Task: estimate the r2SCAN+rVV10 result for C20H25NO4 (P1).
Answer: electron mass (at 2° from b) 2.2 m_e and electron mass (along a) 11 m_e

Task: estimate the r2SCAN+rVV10 result for Ba₂InS₅Sm (Cmc2₁).
Answer: electron mass (along a) 0.22 m_e, electron mass (along c) 0.39 m_e and electron mass (along b) 0.66 m_e

Task: estimate the r2SCAN+rVV10 result for Sr2MnAs2 (Ibam).
Answer: electron mass (along c) 0.31 m_e, electron mass (along b) 0.56 m_e and electron mass (along a) 1.3 m_e

Q: What does r2SCAN+U give for CrMg₃₀O₃₂Sr (P4/mmm)?
A: The electron mass (in the ab plane) is 0.40 m_e and the electron mass (along c) is 0.46 m_e.

Q: What does r2SCAN+rVV10 give for Bi₂S₅Sr₂ (P3̄m1)?
A: The electron mass (in the ab plane) is 0.28 m_e.

Q: What does r2SCAN meta-GGA give for ordered K₁.₅Na₀.₅MgSn (Pm)?
A: The electron mass (along b) is 0.20 m_e, the electron mass (at 6° from [10−1]) is 0.56 m_e and the electron mass (at 6° from [101]) is 1.3 m_e.

Q: What does r2SCAN+U give for Mn(SeO3)2 (P21/c)?
A: The electron mass (at 11° from c) is 1.2 m_e, the electron mass (along b) is 1.5 m_e and the electron mass (at 11° from the normal to the bc plane) is 1.6 m_e.

Task: estimate the r2SCAN+U result for CoK₂O₄Rb (I4̄2m).
Answer: electron mass (in the ab plane) 32 m_e and electron mass (along c) 21 m_e

Task: estimate the r2SCAN meta-GGA result for CuS₃SrY (Pnma).
Answer: electron mass (along b) 0.38 m_e, electron mass (along c) 0.95 m_e and electron mass (along a) 1.1 m_e

Task: estimate the r2SCAN+rVV10 result for SrCd5Cl12 (C2/m).
Answer: electron mass (along a) 0.39 m_e, electron mass (along b) 0.39 m_e and electron mass (normal to the ab plane) 0.52 m_e

Task: estimate the r2SCAN+rVV10 result for C₂₂H₃₀N₄O₂ (P1̄).
Answer: electron mass (at 3° from b) 0.50 m_e and electron mass (at 5° from a) 12 m_e

Q: What does r2SCAN meta-GGA give for B₆Ba₂O₁₃Zn₂ (P1̄)?
A: The electron mass (at 3° from the normal to the ab plane) is 0.46 m_e, the electron mass (at 14° from b) is 0.71 m_e and the electron mass (at 16° from a) is 0.75 m_e.

Task: estimate the r2SCAN+U+rVV10 result for Br₂Cl₆MoTl₃ (P1̄).
Answer: electron mass (at 10° from the normal to the ab plane) 0.91 m_e, electron mass (at 21° from the normal to the bc plane) 2.5 m_e and electron mass (at 21° from b) 3.3 m_e

Q: What does r2SCAN meta-GGA give for Cr₂Li₃NpS₆ (C2/m)?
A: The electron mass (along b) is 1.5 m_e, the electron mass (at 5° from a) is 1.5 m_e and the electron mass (at 5° from the normal to the ab plane) is 6.9 m_e.

Task: estimate the r2SCAN meta-GGA result for Cr₅FrS₈ (C2/m).
Answer: electron mass (at 24° from [101]) 0.51 m_e, electron mass (along b) 5.3 m_e and electron mass (at 15° from [10−1]) 44 m_e

Task: estimate the r2SCAN+rVV10 result for Bi₂Cs₃In (Ibam).
Answer: electron mass (along a) 0.14 m_e, electron mass (along c) 0.14 m_e and electron mass (along b) 0.18 m_e